We ran r2SCAN+rVV10 on the reaction Sn-O-H* + InMe3 → Sn-O-InMe2* + CH4 (next cycle's ligand exchange; following O-H* + SnCl4 → O-SnCl3* + HCl and then O-SnCl3* + H2O → O-SnCl2(OH)* + HCl and then O-SnCl2(OH)* + H2O → O-SnCl(OH)2* + HCl and then O-SnCl(OH)2* + H2O → O-Sn(OH)3* + HCl; the grafted Sn is bonded to one O and one OH of the surface) on α-cristobalite SiO₂(101) at a hydroxyl coverage of 4.9 nm⁻² (one OH per silanol Si) (lateral cell size 1.63 nm²) (remark: the starting surface has a lower form) and found that its zero-point correction to the adsorption energy before reaction is 0.05 eV.